We ran r2SCAN+rVV10 on triclinic C16H12N4O2S [P-1, no. 2] and found that its valence-band separation Ev1 − Ev2 is 0.00 eV.

We ran r2SCAN+rVV10 on hexagonal boron iodide [P6_3/m, no. 176] and found that its valence-band separation Ev1 − Ev2 is 0.00 eV.

We ran r²SCAN on Sr2(CN2)Br2 [C2/m] and found that its valence-band separation Ev1 − Ev2 is 0.06 eV.

We ran r2SCAN+rVV10 on C7H5Cl3O [P21/c] and found that its valence-band separation Ev1 − Ev2 is 0.00 eV.